DFT results

Calculations on BaCu2SnS2Se2 (C2) with DFT-PBEsol yield an electron effective mass of 0.24 m0.
Calculations on ScYTa2O8 (P2) with DFT-HSE06 (remark: doubtful) yield an electron effective mass of 1.78 m0.
Calculations on KGeAs (P3m1) with PBEsol+D3 (remark: doubtful: the gap is so narrow that the bands may be inverted) yield an electron effective mass of 0.11 m0.
Calculations on ZnSnF6 (No. 225) with DFT (LDA) yield an electron effective mass of 0.45 m0.
With DFT-HSE06, we obtain for K2NiBr5 (No. 107) an electron effective mass of 1.45 m0.
With r²SCAN+rVV10, we obtain for Cd2Hg3Zn3S8 (No. 156) an electron effective mass of 0.12 m0.
Calculations on Ca2MgTe3 (No. 164) with DFT (LDA) yield an electron effective mass of 0.35 m0.
Calculations on Li2ZnPbO4 (No. 121) with DFT-r2SCAN yield an electron effective mass of 0.29 m0.